Calculated properties

MgMnSi2O6 (C2/c) was studied in r2SCAN+U, where its rms displacement of Mg along the a axis at 298 K equals 0.099 angstrom, its rms displacement of Mg along the b axis at 298 K equals 0.095 angstrom, its u$_{rms}$,∥c(Mg, 298 K) equals 0.076 angstrom, its rms displacement of Mn along the a axis at 298 K equals 0.082 angstrom, its rms displacement of Mn along the b axis at 298 K equals 0.081 angstrom and its u$_{rms}$,∥c(Mn, 298 K) equals 0.070 angstrom.